First-principles data

Within HISS, an O-vacancy defect near the Hf0.5Zr0.5O2(100) (orthorhombic)/Al2O3 (amorphous) interface (o-Hf0.5Zr0.5O2, 5.9 Å from interface 1, 1×Hf + 2×Zr coordination) (remark: one site in one model; a metastable level in HSE06; the same calculation in HSE06 missed its lab check) is found to have a Fermi energy, from the orthorhombic Hf0.5Zr0.5O2 VBM, at which charge states +1 and 0 are equally stable of 4.79 eV, a Fermi energy, from the orthorhombic Hf0.5Zr0.5O2 VBM, at which charge states 0 and -1 are equally stable of 5.84 eV and a Fermi energy, from the orthorhombic Hf0.5Zr0.5O2 VBM, at which charge states -1 and -2 are equally stable of 5.78 eV.